Simulation summary

(1̄11)-oriented monoclinic HfO₂ after surface hydroxylation (2.3 × 10¹⁴ terminal and 2.3 × 10¹⁴ bridging OH groups/cm²), surface Hf atom (bonded to 6 O, and to I of the adsorbate; 1.9 Å below the adsorbate-free surface's top heavy atom; one of 2 alike) beside the adsorbed product of the step O-H* + HfI4 → O-HfI3* + HI, coverage 0.76 per nm² by r2SCAN on r2SCAN+rVV10 geometries (remark: the product may have lower forms) -> ground-state partial charge on Hf from Bader analysis 2.62 e, QTAIM charge of Hf in the presence of the core hole, including the hole's charge 2.72 e, peak-to-peak variation of the initial-state hafnium 4f7/2 shift among like atoms 0.21 eV
low-cristobalite SiO₂ (101) facet terminated by single silanols at 4.9/nm², Hf atom (in C5H7HfO2; bonded to 2 O and 5 C, and to O of the surface) of the adsorbed product of the step O-Hf(C5H5)(NMe2)(OH)* + H2O → O-Hf(C5H5)(OH)2* + HNMe2 (earlier: HfCp(NMe2)3 binds at O-H and loses NMe2 as HNMe2, then H2O replaces the grafted group's NMe2 with OH, releasing HNMe2), coverage 0.61 per nm² by r2SCAN on r2SCAN+rVV10 geometries (remark: the product may have lower forms) -> ground-state partial charge on Hf from Bader analysis 2.49 e, QTAIM charge of Hf in the presence of the core hole, including the hole's charge 2.56 e, gain in QTAIM electron population of the adsorbate due to the core hole (exaggerates the charge transfer) 0.24